| crystal | symmetry | theory | G_VRH [GPa] | aggregate Young's modulus Y (VRH) [GPa] | elastic stiffness constant C11 [GPa] | elastic stiffness constant C12 [GPa] | elastic stiffness constant C13 [GPa] | elastic stiffness constant C33 [GPa] |
|---|---|---|---|---|---|---|---|---|
| V2MnFeRu4 | I4/mmm | PET-OMat-S (machine-learned potential) | 96.82 | 253.5 | 307.6 | 161.8 | 184.2 | 317.9 |